Calculated properties

## olivine LiFeAsO$_4$ (Pnma, #62)
r2SCAN+U results
max. atomic moment: 3.45 Bohr magnetons
saturation magnetic polarisation J$_s$: 0.00 T
energy of the lowest non-ferromagnetic order relative to the ferromagnetic state: -14 meV per magnetic atom

## NbNi$_2$Pd (I4/mmm, #139)
r2SCAN+rVV10 results
modulus of rigidity (G): 90 GPa
Young's modulus of elasticity: 240 GPa